When monoclinic Cs2Cu3PuCl12 in No. 12 is calculated with r2SCAN+U+rVV10, the saturation magnetisation μ_0M_s is 0.11 T.
We ran DFT-r2SCAN on tetragonal Y3Pt2Zn in No. 123 and found that its CIELAB lightness L* is 76, its CIELAB a* is 1, its CIELAB b* (+ yellow, − blue) is 17 and its C* (CIELAB color) is 17.
We ran DFT-r2SCAN on La3Sb5O12 in I-43m and found that its Sb 5p electron count per atom (filled states) is 1.6, its centroid of the occupied Sb 5p PDOS (E_VBM = 0) is -3.17 eV, its O 2p electron count per atom (filled states) is 4.9 and its centroid of the occupied O 2p PDOS (E_VBM = 0) is -2.60 eV.
When orthorhombic NiCu5 in No. 38 is calculated with DFT-r2SCAN, the Bader volume averaged over Ni sites is 11.4 Å3 and the Bader volume averaged over Cu sites is 11.2 Å3.